First-principles data

Calculations on Li2Hg3S4 [P-1] with PET-MAD, harmonic (on a structure that the potential relaxed and DFT didn't) yield a lowest optical phonon at Γ (negative if imaginary) by a learned potential of 29 cm⁻¹, a highest phonon at Γ without the LO shift by a learned potential of 380 cm⁻¹, a lowest phonon among the waves that double the cell (negative if imaginary) by a learned potential of 14 cm⁻¹, a most imaginary phonon (negative, or 0 if there is none) by a learned potential of 0 cm⁻¹, a top of the phonon spectrum by a learned potential of 403 cm⁻¹ and a mean phonon frequency by a learned potential of 189 cm⁻¹.
With r²SCAN+rVV10, we obtain for monoclinic PCl4 [P2_1] a volume of 26.8 Å³/atom.
With r2SCAN meta-GGA, we obtain for tetragonal Ni15Al4Sb (nickel aluminum antimonide) [P4/mmm] a density of 8.17 g/cm³, an energy above competing phases of 7 meV/atom, a cohesive energy of 4.69 eV/atom and a states at Fermi level of 0.53 per eV per atom.
Calculations on monoclinic Sr2Zn2As3 (strontium zinc arsenide) [C2/m] with HSE06 hybrid DFT yield a calculated band gap of 0.66 eV.
With r²SCAN+U, we obtain for monoclinic KTiF3 (potassium titanium fluoride) [C2/m] a net moment of 0.00 μB/atom.
With r2SCAN meta-GGA, we obtain for tetragonal BeHF [I-4m2] a density of 1.47 g/cm³, an energy above competing phases of 62 meV/atom and a cohesive energy of 4.07 eV/atom.
With r2SCAN meta-GGA, we obtain for tetragonal Li5Mn2NbO8 (lithium manganese niobium oxide) [I4/m] a net moment of 0.00 μB/atom.
Calculations on rhombohedral LiPbF3 (lithium lead fluoride) [R3c] with HSE06 hybrid DFT yield a calculated least direct gap of 5.57 eV.